Crystal & Case & Functional & Remark & log10 of the first-order rate constant for reaction of the adsorbed species, in s⁻¹, at 250 °C \\
\hline
amorphous HfO$_{2}$ surface bearing 6.7 OH groups per nm² & reaction Ge2H6 → Ge2H5* + H* (with the H going to the surface's O), 1.19 nm² supercell, gas pressure 10 Pa & transition-state theory on ωB97M-V//r2SCAN+rVV10 & r2SCAN+rVV10 missed its lab check on sticking probabilities; one patch of a glass that a learned potential made; other bonds change too; with estimated vibrations & 3.4 \\
amorphous WO3 with 4.1 OH per nm² (a model of tungsten's native oxide), carrying the product of MoO2(acac)2 → MoO2(acac)* + acac* & reaction MoO2(acac)* + H2 → (MoO2(acac)·H2)* (with its H-H bond parted), 1.46 nm² supercell, gas pressure 10 Pa & transition-state theory on rev-vdW-DF2//r2SCAN+rVV10 & not checked against measurements; a spin crossing wasn't calculated; one patch of a glass that a learned potential made; the path was followed in a higher electronic state; the precursor's own reaction is doubtful; with estimated vibrations & -4.9 \\